| Formula | Symmetry | Method | Remark | Decomposition energy (negative if stable) [meV per atom] |
|---|---|---|---|---|
| Ti$_3$SnPo$_4$O$_{16}$ | C2, No. 5 | r2SCANh | with spin-orbit coupling | 50 |